Si–O bond cleavage in Si(OH)F2-OSiH3 (a cluster model of SiO2) by HF2⁻ in aqueous solution, 1 further explicit water, etchant at 1 mol/L, associative path by ωB97M-V/C-PCM//B3LYP-D4 (remark: this method missed its lab check; with so few waters the separated reactants lie too high, so the etchant seems too reactive) => Gibbs free energy barrier at 25 °C (largest rise from the reactants or any preceding minimum) 43.9 kJ mol⁻¹, log10 k (Eyring, per bond, k in s⁻¹, 25 °C, 1 M etchant) 5.1
multilayer WS2 (N = 5) with layer sequence AbA BcB AbA BaB AcA, registry given bottom first, anions in caps by optB86b-vdW (remark: not checked against measurements) => energy of the valence band top measured from the vacuum level above -5.368 eV, conduction-band minimum (CBM) measured from the upper-surface vacuum level -4.267 eV
oxygen interstitial (O_i) in amorphous In-Ga oxide with In:Ga = 2:1, average over sites, Fermi energy at the conduction band bottom, with respect to ½O2 by HSE06 (relaxed in HSE06) (remark: a learned potential made the glass; not checked against measurements, and a related check on crystals missed) => formation energy in charge state 0 1.00 eV, formation energy in charge state -1 0.69 eV, formation energy in charge state -2 -0.61 eV
amorphous Si3N4 film surface with NH2 and NH site densities of 4.3 and 4.3 nm⁻², respectively, Mo(C6H6)2 adsorbed on a full inhibitor layer of acetic acid (bound by AcOH + NH2* → C2H3O2* + NH3; 4.3 per nm²), less one molecule per cell,, 1.16 nm² slab cell, gas phase at 10 Pa by transition-state theory on ωB97M-V//r2SCAN+rVV10 (remark: not checked against measurements; a structure isn't fully relaxed; one patch of a glass that a learned potential made; the slab has a lower form; with estimated vibrations) => base-10 logarithm of the equilibrium fractional coverage of the intact adsorbate at 250 °C, without reactions -4.2
CH2CHCC adsorbate on Mo(321) by r2SCAN+rVV10//rev-vdW-DF2 (remark: the same calculation in rev-vdW-DF2 missed its lab check) => energy of formation from CH4(g) and H2(g) 2.87 eV
3-hexyne adsorbed on amorphous HfO2 with 6.7 OH per nm², coverage 0.84 per nm², intact by ωB97M-V//r2SCAN+rVV10 (remark: not checked against measurements; one small patch, and a learned potential made the glass) => energy of adsorption, negative when adsorption is favorable -1.08 eV
amorphous multicomponent oxide with In, Ga and Zn cations in a mole ratio of 1:1:2, O atom (bonded to 1 In and 2 Ga; 2.95 Å from the defect) at interstitial H (charge -1; as a hydroxyl; nearest metals Zn at 2.6 Å, Zn at 2.6 Å, Ga at 2.6 Å, Ga at 2.6 Å and In at 2.9 Å) by LAK on r2SCAN geometries (remark: such values missed their lab check; a learned potential made the glass; metals trap two of the electrons, and in HSE06 such forms are almost never as stable as charge +1; includes a lasting rearrangement of the glass) => nuclear quadrupole coupling constant C_Q of ¹⁷O 4.73 MHz
α-Al2O3 in R-3c, P on Al's site, net spin 0 μB at charge +2 and 1 μB at charge +1 by DFT-r2SCAN (remark: one charge is never the lowest (negative U); such barriers missed their lab check, and real ones can be far lower) => classical barrier to hole trapping by the defect in charge state +1, from configuration-coordinate curves 0.48 eV
gas-phase dissociative electron attachment e⁻ + MoCl5(NMe3) → MoCl4(NMe3) + Cl⁻ by B2GP-PLYP-D3(BJ)//ωB97X-D3(BJ) (remark: not checked against measurements) => thermochemical threshold Eth(0 K) -1.76 eV
surface step CCHO* + O* → CCO* + OH* on the (10-15) face of ruthenium by harmonic transition-state theory on r2SCAN+rVV10//rev-vdW-DF2 (remark: the same calculation in rev-vdW-DF2 missed its lab check on barriers) => base-10 logarithm of the per-site forward rate constant in s⁻¹ at 200 °C and unit coverages -9.6, base-10 logarithm of the per-site forward rate constant in s⁻¹ at 300 °C and unit coverages -5.5, base-10 logarithm of the per-site forward rate constant in s⁻¹ at 400 °C and unit coverages -2.7, log10 of the backward rate constant in site⁻¹ s⁻¹ at 300 °C and unit coverages -2.1
molybdenum disilicide in I4/mmm, Ru substituting for Mo by RPBE on r2SCAN geometries (remark: not checked against measurements; may not be converged with the cell's size) => solution energy of Ru relative to bulk Ru and bulk Mo 0.53 eV
bare Mo(110) vs. amorphous Si3N4, NH2 and NH densities 4.3 and 4.3 nm⁻², initial uptake of bis(ethylbenzene)molybdenum after the inhibitor acetylacetone (enol) (100 Pa; a full layer wherever it stays), P_prec = 10 Pa by transition-state theory on r2SCAN+rVV10 (no better than guessing on published processes) (remark: this method missed its lab check on sticking probabilities; first steps on ideal surfaces, not a film's selectivity; one patch of a glass that a learned potential made; the slab has a lower form; this approach missed its lab check on selectivity; uptake on Mo(110) is rough; uptake on Si3N4 is rough) => log10 of the uptake selectivity for Mo(110) over Si3N4 (ratio of rates) at 150 °C -3.7, log10 of the uptake selectivity for Mo(110) over Si3N4 (ratio of rates) at 250 °C -2.1, log10 of the uptake selectivity for Mo(110) over Si3N4 (ratio of rates) at 350 °C -1.1